Computed values

Calculations on C on As's site in monoclinic As2Se3 [P21/c] (on the 4e site with 3 Se neighbours at a mean 2.42 Å, with the pure elements as reservoirs) with rev-vdW-DF2 with HSE06 band edges (remark: not checked against measurements) yield a formation energy with Fermi level in mid gap of 3.18 eV and a most stable charge with Fermi level in mid gap of 0.00 e.
With r²SCAN+rVV10, we obtain for the etch step (*Si)SiH3 + *Ge-H → *Si + *Ge + SiH4(g) (SiH4 leaving, with a neighbour's H; once the site has reacted with 2 H2) on Si0.5Ge0.5(100)-(2×1), with one H on each dimer atom (at the Si that starts bonded to H at 1.48, H at 1.48, H at 1.49 and Si at 2.35 Å, whose 2.35 Å bond breaks, 1.22 nm² cell) (remark: this method missed its lab check on desorption; may include the relief of strain in an etched pit; one random arrangement of the alloy) a reaction energy (to the separated products) of 1.43 eV and a desorption energy of the gaseous product of 0.25 eV.
Calculations on the band of the O-H stretch of weakly hydrogen-bonded OH bonded to Si (one mode per cell) at the reacting site after the step O-H* + Si(nPr)Cl3 → O-Si(nPr)Cl2* + HCl on amorphous SiO2 surface with 4.1 OH groups per nm² (cell area 1.5 nm²) with r²SCAN+rVV10 (remark: not checked against measurements; one small patch, and a learned potential made the glass; the product may have lower forms) yield an infrared intensity (per cell, field normal to the surface) of 13 km/mol.
Calculations on HfO2 with the monoclinic P21/c structure, Sb acceptors on 18.8% of the cation sublattice, O-site vacancies (4.69%) providing charge compensation (fully relaxed, single Hf26Sb6O61 SQS) with DFT-HSE06 (remark: not checked against measurements) yield a shortest edge of the pseudocubic cell of 5.149 Å, a middle edge of the pseudocubic cell of 5.214 Å and a longest edge of the pseudocubic cell of 5.405 Å.
Calculations on Hf in place of Zr at the 180° domain wall on (100) in polar orthorhombic (Pca21) Hf0.5Zr0.5O2 (with the tetragonal pattern kept and the polar layers in register, cations ordered in planes that alternate along c, charge 0, defect at (0.5, 0, 0.5) of the non-polar parent's cell, one defect per 51 Å² of wall) with PBEsol on r²SCAN+rVV10 geometries (remark: not checked against measurements; the fixed cell favours places midway through a step) yield a binding energy to the wall (positive if they attract) of 0.002 eV.
Calculations on SiHMe3 adsorbed on fluorinated β-Ga2O3(010), with 2.9 terminal F and 8.7 bridging F per nm² (molecular adsorption, coverage 0.73 nm⁻²) with r²SCAN+rVV10 (remark: the surface is metastable, as it has a lower form; at best metastable, as a reacted form is lower in r2SCAN+rVV10) yield a deformation energy of the surface of 0.36 eV, a deformation energy of the adsorbate of 0.18 eV, an interaction energy of the deformed adsorbate and surface of -1.74 eV and a nonlocal dispersion term of the adsorption energy of -0.32 eV.
Calculations on the fourth transition state in the aqueous cleavage of the Ge-O bond of Ge(OH)F2-OGe(OH)3 (a cluster model of GeO2) by HF (3 further explicit waters, etchant at 1 mol/L, associative path; at this point: H transfer) with B3LYP-D4/C-PCM yield a Ge-O distance (bond to the leaving group) of 2.104 Å and a magnitude of the imaginary frequency of 519 cm-1.
With DFT-r2SCAN, we obtain for a Zn atom (bonded to 4 O; 2.98 Å from the defect) at an O vacancy (charge +2; the missing O was bonded to 2 Ga and 1 Zn; nearest metals Ga at 2.1 Å, Zn at 2.2 Å, Ga at 2.6 Å, Zn at 3.0 Å and In at 3.2 Å) in amorphous form of InGaZnO4 (remark: such values missed their lab check; a learned potential made the glass; the sign means little, as η is near 1) a quadrupole coupling C_Q of ⁶⁷Zn of -27.2 MHz and a field-gradient asymmetry η of 0.99.
Calculations on Al on Hf's site next to interstitial F in monoclinic HfO2 [P21/c] (charge -1, spin 1/2, about C1 symmetry, nucleus: Hf with 7 O at 2.06 to 2.36 Å and 1 F at 2.20 Å, 2.24 Å from the atom with the most spin) with DD-PBE0 on HSE06 geometries (remark: this charge is never the stable one; the isotropic part lacks core polarization) yield an isotropic ¹⁷⁷Hf hyperfine coupling a of -11.0 MHz and an axial ¹⁷⁷Hf hyperfine coupling b (A∥ = a + 2b) of 0.56 MHz.
With one-shot HSE06 on r²SCAN+rVV10 orbitals and geometries, we obtain for a free-standing ZrO2 slab (parent phase: polar orthorhombic Pca21, orientation: (111), cation layers: 5) (polar c axis, F⁻ adsorption on the positive face and H⁺ adsorption on the negative face, 1 of each per 46 Å² surface cell) (remark: not checked against measurements; sensitive to the arrangement of H) a change in ionisation energy from the bare film (from the bulk band edge, mean of both faces) of -0.42 eV.
With G0W0@r²SCAN + r²SCAN relaxation energies, we obtain for scandium at the silicon position in beta-N4Si3 (remark: less sure for a partly filled d or f shell; a charge may not be stable; the carriers may be the host's own; the host's gap may be too narrow; not converged with the cell's size; not checked against measurements) a transition level above valence band (-1/-2) of 6.39 eV.
Calculations on the reaction Ru(Me-amd)2(CO)2(g) + Si2H6(g) → Ru(s) + 2 SiH3N(C(CH3)(NCH3))(CH3)(g) + 2 CO(g) (Me-amd: N,N'-dimethylacetamidinate) with RPBE//rev-vdW-DF2 (remark: this method missed its lab check, putting depositions too far uphill) yield an electronic reaction energy of 0.61 eV, a reaction free energy with each gas at 1 bar (200 °C) of -0.85 eV, a reaction free energy with each gas at 1 bar (300 °C) of -1.13 eV and a reaction free energy with each gas at 1 bar (400 °C) of -1.41 eV.